Computed values

extra N atom at an interstitial site near the amorphous SiO₂/amorphous InGaZnO₄ interface, 1.8 Å into the amorphous InGaZnO4 from interface 2, bonded to 1 Ga + 2 O at charge +3, bonded to 1 In + 1 O + 1 Si + 1 Zn at charge -1 by HSE06 (remark: one site in one model; shallow levels aren't counted; a more oxidized form may be more stable) → equilibrium charge state for EF = E_VBM of a-InGaZnO₄ 3 e, most stable charge state when EF lies at the CBM of a-InGaZnO₄ 0.00 e